{"compound": "Cd1 Ge1 K2 S3 Se1", "space_group": "Cm, monoclinic", "method": "SCAN", "CBM effective mass [m_e]": 0.58}
{"compound": "Be2 S1 Se4 Zn3", "space_group": "I-4m2, tetragonal", "method": "r2SCAN", "CBM effective mass [m_e]": 0.21}
{"compound": "Cd5 S1 Se2 Te2", "space_group": "Cm, monoclinic", "method": "PBEsol", "CBM effective mass [m_e]": 0.05}
{"compound": "P1 S3 Sn1", "space_group": "R-3, rhombohedral", "system": "nanosheet, 1-layer-thick film", "method": "r2SCAN+rVV10", "CBM effective mass [m_e]": 0.78}
{"compound": "Cu2 Ge1 Hg1 S1 Se3", "space_group": "Cm, monoclinic", "method": "HSE12s", "CBM effective mass [m_e]": 0.10}
{"compound": "MgAgP", "space_group": "F-43m", "method": "TASK", "CBM effective mass [m_e]": 0.12}
{"compound": "C2 N4 Sn1", "space_group": "Pn-3m, cubic", "method": "r2SCAN", "CBM effective mass [m_e]": 1.15}
{"compound": "In1 Sb5 Te9", "space_group": "P31m, trigonal", "method": "r2SCAN+D3(BJ)", "remark": "doubtful: the gap is so narrow that the bands may be inverted", "CBM effective mass [m_e]": 0.23}
{"compound": "Ag2 Bi1 Hg6 O12 Sb1", "space_group": "R-3, rhombohedral", "method": "PBEsol", "remark": "doubtful: the gap is so narrow that the bands may be inverted", "CBM effective mass [m_e]": 0.69}
{"compound": "Hg1 Si1 Te4 Tl2", "space_group": "I-42m, tetragonal", "method": "r2SCAN", "CBM effective mass [m_e]": 0.16}
{"compound": "hafnium platinum oxide HfPt2O6", "space_group": "P-31m, trigonal", "method": "r2SCAN", "remark": "doubtful", "CBM effective mass [m_e]": 0.80}
{"compound": "Au1 Br2 Cl1 K1 Rb3", "space_group": "Pm, monoclinic", "method": "HLE17", "remark": "doubtful", "CBM effective mass [m_e]": 0.74}
{"compound": "Al2 As4 Ga3 P1", "space_group": "Cm, monoclinic", "method": "LDA", "CBM effective mass [m_e]": 0.07}
{"compound": "B4As3P", "space_group": "P-43m", "method": "MGGAC", "CBM effective mass [m_e]": 0.30}
{"compound": "Rb2AgCl7", "space_group": "C2/m", "method": "HISS", "CBM effective mass [m_e]": 1.70}
{"compound": "TlInZrBr6", "space_group": "R3", "method": "TASK", "CBM effective mass [m_e]": 1.86}
{"compound": "In5 P3 S3", "space_group": "Pmm2, orthorhombic", "method": "PBEsol", "CBM effective mass [m_e]": 0.12}
{"compound": "lead cadmium iodide Pb2CdI6", "space_group": "P-31m, trigonal", "method": "r2SCAN+D3(BJ)", "remark": "doubtful", "CBM effective mass [m_e]": 0.62}
{"compound": "Sb6 Se1 Te8", "space_group": "C2/m, monoclinic", "system": "nanosheet, layer count 2", "method": "rVV10", "CBM effective mass [m_e]": 0.09}
{"compound": "Li4Si2SeS5", "space_group": "Cm", "method": "PBEsol", "remark": "doubtful", "CBM effective mass [m_e]": 0.58}
{"compound": "lithium aluminum gallium selenide Li4AlGa3Se8", "space_group": "I-4m2, tetragonal", "method": "MS-B86bl", "CBM effective mass [m_e]": 0.20}
{"compound": "tantalum niobium tin oxide Ta3NbSn2O12", "space_group": "P1, triclinic", "method": "r2SCAN+D3(BJ)", "remark": "doubtful", "CBM effective mass [m_e]": 1.83}
{"compound": "Br4 I2 Rb2 Te1", "space_group": "I4/m, tetragonal", "method": "HSE06", "CBM effective mass [m_e]": 0.57}
{"compound": "S2 Se3 Te1 Zr3", "space_group": "P1, triclinic", "method": "SOGGA11", "remark": "doubtful", "CBM effective mass [m_e]": 0.53}
{"compound": "RbZnInAs2", "space_group": "C2/m", "method": "PBEsol", "CBM effective mass [m_e]": 0.09}
{"compound": "Rb2CuAuI4Br2", "space_group": "Fmmm", "method": "r2SCAN", "CBM effective mass [m_e]": 0.31}
{"compound": "S5 Te1 Zr3", "space_group": "P31m, trigonal", "method": "r2SCAN+D3(BJ)", "CBM effective mass [m_e]": 0.65}
{"compound": "Ag1 La2 O1 P2", "space_group": "C2/m, monoclinic", "method": "HISS+SOC", "CBM effective mass [m_e]": 0.33}
{"compound": "scandium bismuth oxide ScBi3O6", "space_group": "P2_1/c, monoclinic", "method": "LDA", "CBM effective mass [m_e]": 0.52}
{"compound": "Bi2 S1 Se2", "space_group": "R3m, rhombohedral", "method": "rVV10", "CBM effective mass [m_e]": 0.16}
{"compound": "γ-tritin tetranitride", "method": "GLLB-SC", "CBM effective mass [m_e]": 0.13}
{"compound": "Mo3 S6 Se4 W2", "space_group": "Cm, monoclinic", "method": "HSE06+D3(BJ)", "remark": "doubtful", "CBM effective mass [m_e]": 0.65}